hybrid DFT (HSE06) gives a (010) slab of Sr2CuGe2 (ca. 9 Å thick, in the ordered crystal's own setting, outermost Sr sites occupied by La) a workfunction of 3.05 eV. DFT (PBEsol) predicts that Zr2FePd (P4/mmm) has a formation enthalpy of -0.42 eV/atom. hybrid DFT (HSE06) gives CsScS2(11-20) (R3m) (17.2 Å thick) a conduction band minimum below the vacuum level of 1.42 eV. hybrid DFT (HSE06) predicts that a neutral C-site vacancy (site 1 of 4) in NbTi5C6 (P2/m) (24-atom cell, chemical potentials of the pure elements) (remark: doubtful: it includes the strain energy of another functional's geometry) has a ΔE_f of 1.17 eV. PET-OMat-S+D3(BJ) (machine-learned potential) gives a Bi-on-Sn substitution in ordered Mg2Si0.25Sn0.75 (Pm-3m) (1 of 6 replaced) a substitution energy of 0.30 eV. DFT (PBEsol) gives Li6CuB4O10 (P1) a maximum atom-resolved spin moment of 0.605 μB. PBEsol+D3 predicts that a Pb-on-In substitution (site 1 of 2) in ordered In0.75Al0.25P (I-42m) (1 of 12 replaced) (remark: doubtful: it includes the strain energy of another functional's geometry) has a substitution energy of 1.48 eV. r2SCAN+SOC gives Mg3La3Pt2Pd (P-62m) a DOS within ~0.2 eV of E_F of 0.730 states/eV per atom. DFT (PBEsol) gives ZrAg2In (Fm-3m) (remark: without LO-TO splitting) a maximum zone-center phonon frequency (no LO-TO splitting) of 160 cm-1. DFT (r2SCAN) predicts that the (10-10) surface of ScAu5 (P-62m) (13.0 Å film) has an average nearest-neighbor distance ⟨d_NN⟩ of 2.802 Å, a height difference between the highest and lowest nuclei in the film of 11.54 Å and a shortest interatomic contact of 2.660 Å. PBEsol+DMFT gives hcp Fe (P63/mmc) a largest paramagnetic-state d-shell local moment at long times of 0.291 μB and a largest instantaneous d-shell magnetic moment of 1.850 μB. DFT (LDA) gives a neutral Tl-site vacancy (site 2 of 3) in thallium carbodiimide (P-1) (30-atom cell, chemical potentials of the pure elements) (remark: doubtful: it includes the strain energy of another functional's geometry) a ΔE_f of 1.63 eV. HSE06+D3(BJ) gives a 2D sheet of ordered InSbSe1.5Te1.5 (P1) (1 monolayer) (remark: doubtful) a workfunction of 5.56 eV. PET-MAD-S 1.6 (machine-learned potential) gives an Al-on-Sn substitution in Cu10Sn3 (P6_3/m) (1 of 6 replaced) a substitution energy of -0.75 eV. r2SCAN+rVV10 gives LiSb3O4Cl2 (Amm2) a V/N of 16.2 Å^3/atom. hybrid DFT (HSE06) predicts that the (11-20) surface plane of cesium hexafluoroplatinate(IV) (P-3m1) (9.3 Å thick) has an average nearest-neighbor distance ⟨d_NN⟩ of 2.172 Å, a height difference between the highest and lowest nuclei in the film of 8.877 Å and a shortest interatomic contact of 1.919 Å.